Calculated properties

r2SCAN with semicore states run on a-InGaZnO4 at a low density of 5.53 g/cm³, Zn atom (bonded to 4 O at 1.94 to 1.99 Å), quenched sample no. 8, free of defects (remark: such values missed their lab check; a learned potential made the glass) finished: quadrupole coupling C_Q of ⁶⁷Zn = 11.4 MHz